Simulation summary

Crystal; Symmetry; System; Method; EA [eV]
Al₄P₂AsSb (010); Cm, #8; film thickness 8.1 Å; PBE; 4.2